First-principles data

filled skutterudite Fe4P12Y(211) surface, outermost layer P, subsurface Fe (out of Fe2P2), P, P and P by r2SCAN meta-GGA → work function 4.75 eV
CaYPd4In2 (P-6m2), (0001) surface, ending in half a plane of Ca over Pd by r2SCAN meta-GGA → work function 2.50 eV